First-principles data

LiZn5V5O17(SO4) [P1, No. 1] was studied in r2SCANh, where its calculated bandgap equals 3.8 eV. Within HSE06, on the structure from r2SCAN, GdTaO4 [P2/c, No. 13] is found to have an ε_∞ of 4.17. BaSnTe2 [R-3m, No. 166] was studied in r2SCAN+rVV10, where its formation energy per atom equals -1.1 eV atom⁻¹. Within DFT-r2SCAN, K2Ta5N8 [P2/m, No. 10] is found to have a net magnetic moment μ of 0.0 Bohr magnetons per atom. Within DFT-r2SCAN, the (100) facet of BaPbTi2O6 [I4mm, No. 107] is found to have a surface energy per unit area of 1.1 J/m². CoPd2Pt2 [P2/m, No. 10] was studied in DFT-r2SCAN, where its maximum on-site magnetic moment equals 2.29 μ_B, its J_s equals 0.57 T, its abs((N_↑ − N_↓)/(N_↑ + N_↓)) at E_F equals 41 % and its ferromagnetic stabilization energy relative to the lowest competing magnetic order equals 22 meV per magnetic atom. Within DFT-r2SCAN, thoreaulite (SnTa2O6) is found to have an elastic shear modulus of 71 GPa and a Young's modulus of elasticity of 180 GPa. A helium interstitial (He_i) in Ca2Sc8Pt9 [I4/mmm, No. 139] was studied in DFT-r2SCAN, where its E_b of one added He atom equals -1.15 eV, its lattice volume expansion due to a single helium interstitial equals 5.4 Å³ and its Δμ_tot of the cell upon incorporation of a single He atom equals 0.00 μ_B. Within DFT-PBEsol, the (411) facet of VPt8 [I4/mmm, No. 139] is found to have a surface energy per unit area of 2.2 J/m². Within DFT-r2SCAN, CaGe2O5 [C2/c, No. 15] is found to have a formation energy per atom of -2.2 eV atom⁻¹. Within r2SCAN+rVV10, Sb2P3N7 [P-421m, No. 113] is found to have a net magnetic moment μ of 0.0 Bohr magnetons per atom. Within r2SCAN+rVV10, the (10-11) surface of MoB4 [R-3m] is found to have a work function φ of 5.7 eV.